Calculated properties

[HISS] AlN, N(i) center, total spin moment of 2 μB in the +1 charge state and 1 μB in the 0 charge state (remark: other motions may carry the capture; such barriers missed their lab check, and real ones can be far lower): Marcus capture barrier (electron capture at charge +1) = 1.23 eV
[ωB97M-V/C-PCM//B3LYP-D4] the aqueous cleavage of the Si-H bond of Si(SiH3)2F-H (a cluster model of silicon) by OH⁻ with N(CH3)4⁺, 3 further explicit waters, etchant at 1 mol/L, its parts already together, associative path (remark: this method missed its lab check; the change with temperature is unreliable): log10 of the Eyring rate per bond in s⁻¹ (80 °C, 1 mol/L of preassociated etchant) = 6.3
[DFT-HSE06] zincblende Ge0.5Si0.5, Nb(Si) center (remark: less sure for a partly filled d or f shell; a charge may not be stable): transition level above valence band (+1/0) = 0.10 eV
[r²SCAN+rVV10] a Si dangling bond (backed by two O and one Si) near the interface of SiO2 on Si(110), 1.4 Å into the amorphous SiO2 from interface 1, total charge 0, reaction: among the atoms of Si• + H2S, a step that breaks S-H and forms Si-H (remark: one path at one site in one model; a more direct path may be much lower; not checked against measurements): energy of the transition state relative to the neutral dangling bond alone and H2S in the gas = 0.43 eV
[detailed balance with unit sticking on rev-vdW-DF2] CH2NH adsorbed on Al-terminated D023-ZrAl3(110) (remark: this method missed its lab check on binding energies): log10 of the desorption rate constant in s⁻¹ (200 °C) = -0.8, log10 of the desorption rate constant in s⁻¹ (300 °C) = 2.4, log10 of the desorption rate constant in s⁻¹ (400 °C) = 4.7
[transition-state theory on r²SCAN+rVV10] a single C adatom on Re(0001) (remark: this method missed its lab check on barriers): rate per path of hopping in the easiest direction (25 °C) = 81000 s⁻¹, rate per path of hopping in the easiest direction (100 °C) = 3.4e+06 s⁻¹, rate per path of hopping in the easiest direction (250 °C) = 2.4e+08 s⁻¹, rate per path of hopping in the easiest direction (400 °C) = 2.6e+09 s⁻¹
[HISS] V_O + Cl near the interface of o-Hf0.5Zr0.5O2(100) on amorphous SiO2, d = 0.7 Å from interface 1, in the o-Hf0.5Zr0.5O2 region (remark: one site in one model; a lower state of another sort isn't counted; not checked against measurements): binding energy (positive if bound) relative to a free Cl atom (Fermi level at the VBM of orthorhombic Hf0.5Zr0.5O2) = -1.85 eV, binding energy (positive if bound) relative to a free Cl atom (Fermi level at mid-gap of orthorhombic Hf0.5Zr0.5O2) = 1.38 eV
[DFT-HSE06] HfO2 [Pca21], F on O's site next to Y on Hf's site, charge +1, spin 1/2, on the O site with 3 Hf at a mean 2.10 Å, about C1 symmetry, nucleus: Hf with 7 O at 2.04 to 2.22 Å, 2.17 Å from the atom with the most spin (remark: the electron may be partly the host's own; the isotropic part lacks core polarization): isotropic ¹⁷⁷Hf hyperfine coupling a = -20.3 MHz, axial ¹⁷⁷Hf hyperfine coupling b (A∥ = a + 2b) = 0.71 MHz
[r²SCAN+rVV10] short-circuited metal-insulator-metal stack of Pt(110), tetragonal P42/nmc Hf0.5Zr0.5O2(100) and Pt(110), 8 cation planes thick, ordered alloy, clamped to the polar phase's lattice, pseudocubic indices, fourfold axis in the plane along the polar phase's long axis, fcc Pt strained to fit the film, abrupt single-domain model (remark: not checked against measurements; the electrode is strained by up to 5.7%; an electrode reconstructed; an electrode reconstructed in the reference capacitor): energy relative to the same capacitor with a polar film = 32 meV per formula unit, part of the energy relative to the polar capacitor that comes from the two interfaces and the field = -0.31 J/m²
[CCSD(T)//ωB97X-D3(BJ)] gas-phase dissociative electron attachment e⁻ + Ru(MeCp)H → Ru(MeCp)⁻ + H (remark: not checked against measurements; some of this molecule's thresholds have a large triples correction; a ground state's spin is unsure): thermochemical threshold energy at 0 K = 2.70 eV
[DFT-PBEsol] β-Si3N4(0001) with 6.0 NH2/nm² and 6.0 NH/nm², band of the twist of NH2 bonded to Hf and Si (the lower in wavenumber of 2 such; one mode per cell) at the reacting site after the step N-HfCl(NH2)2* + NH3 → N-Hf(NH2)3* + HCl (earlier: HfCl4 binds at N-H and loses Cl as HCl, then NH3 replaces the grafted group's Cl with NH2, releasing HCl (twice)), in-plane cell area of 1.5 nm² (remark: not checked against measurements; the product may have lower forms): infrared intensity (per cell, field normal to the surface) = 11 km/mol
[ωB97M-V/SMD//B3LYP-D4] aqueous etch step in which OH⁻ breaks the Si-N bond of SiF2-NH in silicon nitride modeled as the ring cluster SiF2NH(SiH2NH)3, 3 additional explicit water molecules, 1 M etchant, associative mechanism (remark: this method missed its lab check; ωB97M-V's Si-N barriers are far below those from measured etch rates): Gibbs energy barrier at 25 °C (largest rise from the reactants or any minimum reached first) = 60.3 kJ/mol, log10 of the Eyring rate per bond in s⁻¹ (25 °C, 1 mol/L of etchant) = 2.2
[DFT-HSE06] H at an O vacancy near the interface of SiO2 with the polar faces of 4H-SiC, 5.0 Å inside the amorphous SiO2 layer from interface 1, which it forms with the Si face ((0001)) of 4H-SiC (remark: one site in one model; this method missed its lab check): isotropic Si-29 hyperfine coupling of the atom with the most spin (charge state 0) = -1116.4 MHz
[DFT-r2SCAN] antipolar Pbca-HfO2 with 6.25% of the host cations replaced by gadolinium and 1.56% of the oxygen sites left vacant to compensate, in-plane cell vectors of the polar phase's (111) plane scaled by +3% biaxial strain, own orientation of lowest energy, one special quasi-random Hf30Gd2O63 cell (remark: not checked against measurements; 4f levels left out): calculated band gap (counting any defect levels) = 4.59 eV
[HSE06-D3(BJ)//r²SCAN+rVV10] MnCl2(10-14), reaction Mn(NH2)2* → Mn vacancy + Mn(NH2)2(g) at a top Mn atom (originally bonded to 5 Cl), surface area of 1.58 nm² per cell (remark: not checked against measurements): desorption energy of the etch product = 3.72 eV
[r²SCAN on r²SCAN+rVV10 geometries] bare zinc-blende ZnS(110), Cl atom (bonded to 3 Zn of the surface) of reacted SiCl4 (split into Cl3Si (on S and Zn) and Cl (on Zn)), coverage = 0.82/nm2 (remark: other products may be lower): Bader charge of Cl (ground state) = -0.64 e, Bader charge of Cl (with the core hole, counting its charge) = 0.00 e, adsorbate's gain of Bader electrons with the core hole (which overstates the charge transfer) = 0.27
[transition-state theory on rev-vdW-DF2//r²SCAN+rVV10] F-terminated diamond(100)-(2×1), one F per dimer atom, etch step (*C)2(*CF)CF + HF(g) → (*C)2CF2 + *CHF (HF breaking the C-C dimer bond), simulation cell of 1.01 nm² (remark: r2SCAN+rVV10 missed its lab check on barriers): log10 of the rate of crossing the barrier in s⁻¹ (from the gas at 1 Torr, per free site, 25 °C) = -98.7, log10 of the rate of crossing the barrier in s⁻¹ (from the gas at 1 Torr, per free site, 250 °C) = -55.3, log10 of the rate of crossing the barrier in s⁻¹ (from the gas at 1 Torr, per free site, 600 °C) = -32.2
[B3LYP-D4/C-PCM] first transition state in the aqueous cleavage of the Si-O bond of Si-OH at a corner of the cage Si4O6, whose other corners bear H (a cluster model of SiO2) by HF2⁻, 3 further explicit waters, etchant at 1 mol/L, associative path; at this point: Si-F forms: Si-O distance (bond to the leaving group) = 1.620 Å, magnitude of the imaginary frequency = 149 cm-1, Si-F distance (forming bond) = 2.283 Å, angle between the forming bond and the bond to the leaving group = 78 degrees
[DFT-r2SCAN] B at the Ru(0001)/β-Si3N4(0001) coincidence interface, solute occupying an Ru site 1.0 Å from the interface plane, one per 1.58 nm², surface cells matched 25:3, rotated by 30°, Si3N4 strained 2.6% and 2.6% (remark: not checked against measurements; an idealized interface, with no sites tried inside the Si3N4): segregation energy from an interstitial site in bulk Ru (negative if bound) = -0.74 eV
[DFT-r2SCAN] H-covered Si(110) (one H on each first-layer Si) after incorporating 4.8 HF units per nm² of surface, recoil ejection of SiF3 from the surface, surface-normal impulse toward the vacuum on all of SiF3, linked to the slab by 1 Si–Si bond, its Si located 1.43 Å below the uppermost atom, 1.25 nm² cell at 0 K: length of its Si-Si bond to the surface (before the kick) = 2.33 Å, mean Si-F bond length within the group (before the kick) = 1.59 Å, total Bader charge of the group (before the kick) = -0.37 e
[rev-vdW-DF2] P(ads) on the (Co,Si)-terminated (110) face of CoSi2, P coverage 1.2 atoms/nm², lowest-energy site: height of P above the clean surface's top atoms = 1.58 Å, distance from P to the nearest Si = 2.24 Å, distance from P to the nearest Co = 2.39 Å, Bader charge of P = -0.73 e
[DFT-PBEsol] Ni segregated to the coincidence interface between Mo(110) and Si-terminated 3C-SiC(111), area per solute 0.84 nm², supercell with 6:5 surface cells, rotation angle 19.5°, in-plane strains in SiC of 2.3% and 0.2% (remark: the same calculation in r2SCAN missed its lab check; an idealized interface, with no sites tried inside the SiC; includes a transfer of charge that parted faces wouldn't have): Rice-Wang change in the work of separation per solute atom (negative if embrittling) (solute on the SiC fracture surface) = 0.07 eV
[r²SCAN+rVV10 on rescaled r²SCAN geometries] HfN [Fm-3m], bound C–vacancy pair, with the vacancy on the N site,, C coordinated by 6 Hf, vacancy formation energy included, referenced to diamond and elemental N (remark: not checked against measurements): solution energy (without zero-point energy) = 1.19 eV
[DFT-HSE06] tetragonal (P42/nmc) ZrO2 with Sr on 6.25% of the cation sites and Nb on 12.5% of the cation sites, stress-free, one quasi-random Zr26Nb4Sr2O64 cell (remark: the same calculation in r2SCAN+rVV10 missed its lab check; the tetragonal cell is distorted, and is tetragonal only on average; linear only in small fields): mean static permittivity (at fixed strain) = 35.8, lowest principal static permittivity (at fixed strain) = 19.6, middle principal static permittivity (at fixed strain) = 36.4, highest principal static permittivity (at fixed strain) = 51.4
[r²SCAN-D4/SMD//B3LYP-D4] reaction of H3PO4 with Al(OH)F(H2O)–NHAl(OH)2(H2O) (model compound for AlN) that cleaves the Al–N linkage in aqueous solution, 3 additional explicit waters, etchant concentration 1 mol/L, via initial coordination of the entering group to the metal (remark: this method missed its lab check; includes the metal's uptake of water; the metal may hold too few waters; forms with a further bridge, which can be much lower, were left out): Gibbs energy of the reactant complex relative to the separated reactants (25 °C) = -40.5 kJ/mol, Gibbs energy of the first transition state relative to the separated reactants (Al-O forms, 25 °C) = -22.1 kJ/mol, Gibbs energy of the intermediate relative to the separated reactants (with the bond whole and a new group other than water on the metal, 25 °C) = -79.9 kJ/mol, Gibbs energy of the product complex relative to the separated reactants (25 °C) = -124.8 kJ/mol
[PBEsol on HSE06 geometries] monoclinic ZrO2 [P21/c], S on O's site, charge -1, spin 1/2, on the O site with 3 Zr at a mean 2.09 Å, about C1 symmetry, nucleus: Zr with 6 O at 2.15 to 2.29 Å and 1 S at 2.42 Å, with the most spin (remark: hardly checked against measurements for such a metal; much of the isotropic part may be the PAW potential's error; the isotropic part is numerically unsure by about 3 MHz; the orbital term is left out, and may be large; the isotropic part lacks core polarization): isotropic ⁹¹Zr hyperfine coupling a = 34.9 MHz
[PBEsol on HSE06 geometries] quartz (O2Si) [P3221], S(O)–C(O) complex, charge +1, spin 1/2, about C1 symmetry, nucleus: Si with 3 O at 1.60 to 1.64 Å and 1 C at 1.86 Å, 1.86 Å from the atom with the most spin (remark: the isotropic part lacks core polarization): isotropic ²⁹Si hyperfine coupling a = 24.4 MHz, axial ²⁹Si hyperfine coupling b (A∥ = a + 2b) = -2.24 MHz
[harmonic transition-state theory on r²SCAN+rVV10//rev-vdW-DF2] the reaction CH3CH2I* → C2H5* + I* on Ir(111) precovered with 11.6 F per nm², 1.03 nm² cell (remark: the same calculation in rev-vdW-DF2 missed its lab check on clean surfaces' barriers; any barrier to entering the layer is left out): log10 of the reaction probability per collision from the gas (300 °C, if the layer doesn't block it) = 0.0
[HSE06 on r²SCAN geometries] amorphous In-Ga-Zn oxide (In:Ga:Zn = 1:1:4), O atom (bonded to 3 Zn; to 1 In and 3 Zn without the defect; 3.40 Å from the defect) at an O vacancy with one H 3.6 Å away (charge -1; as H on metal; the missing O was bonded to 2 In and 2 Zn; the metals nearest to the vacant site are In at 1.8 Å, In at 2.1 Å, Zn at 2.3 Å, Zn at 2.4 Å and In at 3.5 Å) (remark: such values missed their lab check; a learned potential made the glass; it may ionize in a larger cell; metals trap two of the electrons, and in HSE06 such forms are almost never as stable as charge +1): quadrupole coupling C_Q of ¹⁷O = 3.06 MHz
[DFT-r2SCAN] a-InGaZnO (In:Ga:Zn = 1:3:6), O atom (bonded to 1 In, 1 Ga and 2 Zn; 3.74 Å from the defect) at interstitial H (charge -1; as a hydroxyl; nearest metals Zn at 2.6 Å, Zn at 2.7 Å, Zn at 2.9 Å, Ga at 3.0 Å and In at 3.2 Å) (remark: not checked against measurements; a learned potential made the glass; it may ionize in a larger cell; metals trap two of the electrons, and in HSE06 such forms are almost never as stable as charge +1; without the cell's charged background, about 0.2 eV higher per unit of positive charge; with the core hole its sign may differ): initial-state O 1s binding-energy shift (relative to its element's mean in the defect-free film) = 0.11 eV, initial-state O 1s binding-energy shift (relative to the same atom without the defect) = 0.00 eV
[ωB97M-V/SMD//B3LYP-D4] Si-H bond of Si(OSiH3)(SiH3)2-H, a cluster model of silicon's native oxide, cleaved in water by HF2⁻ with NH4⁺, 3 extra explicit H2O, [preassociated etchant] = 1 M, associative mechanism (remark: this method missed its lab check; the change with temperature is unreliable): Gibbs energy barrier at 80 °C (largest rise from the reactants or any minimum reached first) = 73.9 kJ/mol, log10 of the Eyring rate per bond in s⁻¹ (80 °C, 1 mol/L of preassociated etchant) = 1.9
[DFT-r2SCAN] HfO4Si [I41/amd], Si(Hf)–Si(Hf) complex, charge +3, C1 symmetry, local vibrational mode: the 4th highest of 4 found about its light atoms, in a phonon gap (remark: its lab check passed, but had no case like this; further local modes may be missing; may lie within the host's longitudinal optical band): isotope shift of the harmonic wavenumber (³⁰Si in place of ²⁸Si at both of the defect's Si) = -5.3 cm-1